| crystal | symmetry | case | method | remark | work function [eV] |
|---|---|---|---|---|---|
| trigonal LaScNi2Ga2 | P-3m1 | (10-10) facet, film thickness 11.0 Å | r2SCAN | - | 4.35 |
| B19 WIr | Pmma | (001) surface, 19.2 Å film | LDA | - | 5.39 |
| Mn3Co3Si2 | R3m | (11-20) surface, 7.9 Å film | HSE06 | - | 4.35 |
| Ti2PtSi2 | P4/mbm | (100) surface, 6.2 Å film | PBEsol | - | 3.99 |
| tetragonal LaIr2GaGe | P4/nmm | (100) facet, film thickness 10.5 Å | PBEsol | - | 3.87 |
| hexagonal UCuGe | P-6m2 | (11-20) facet, film thickness 4.1 Å | LDA | - | 4.46 |
| AuAsTe | P-1 | (010) surface, 10.7 Å film | HSE06 | - | 4.26 |
| tetragonal VMo4Ir5 | P4/mmm | (110) facet, film thickness 7.7 Å | HISS | - | 4.81 |
| cubic SrMgLaIn | F-43m | (110) facet, film thickness 8.4 Å | r2SCAN | - | 3.30 |
| TiPt4 | - | (001)-oriented film, approximately 14 Å thick, indexed in the ordered unit cell, with Au on the outermost Pt sites | LDA | - | 5.27 |
| NdCoSb2 | P4/nmm | (100) surface, 4.3 Å film | vdW-DF2 | - | 4.31 |
| orthorhombic Nb2CuSi2 | Immm | (100) facet, film thickness 7.3 Å | HSE06 | - | 4.27 |
| cubic TaMn | Pm-3m | (110) facet, film thickness 10.7 Å | optPBE-vdW | - | 4.80 |
| IrNi4 | - | (100)-oriented film, film thickness ~8 Å, {310}-oriented with respect to the parent cubic axes, Fe in place of the outermost Ni | r2SCAN | doubtful | 4.47 |
| tetragonal RhCo2Pt | I-4m2 | (100) facet, film thickness 5.5 Å | HSE06 | - | 4.46 |
| trigonal La2Pt3NiIn2 | P3m1 | (11-20) facet, film thickness 6.9 Å | HSE06 | - | 3.32 |
| tetragonal CaTaGe | P4/nmm | (101) facet, film thickness 14.3 Å | PBEsol | - | 2.60 |
| Au5Zn2Ga2 | - | (001) film, about 10 Å thick (on the ordered crystal's own axes) | HSE06 | - | 4.30 |
| orthorhombic Zr2ZnN | Cmcm | (100) facet, film thickness 8.1 Å | HSE06 | - | 3.06 |
| hexagonal ScAuIn | P-6m2 | (11-20) facet, film thickness 9.3 Å | HISS | - | 4.58 |
| tetragonal LaNi4Si2 | I4/mcm | (101) facet, film thickness 7.7 Å | r²SCAN+rVV10 | - | 3.64 |
| tetragonal MgRuGa | I4mm | (110) facet, film thickness 11.2 Å | MS1 | - | 4.20 |
| BaGa | I4/mmm | (100) surface, 7.3 Å film | PBEsol | - | 3.00 |
| ZrAu2Al | Fm-3m | (110) surface, 9.3 Å film | optPBE-vdW | - | 4.69 |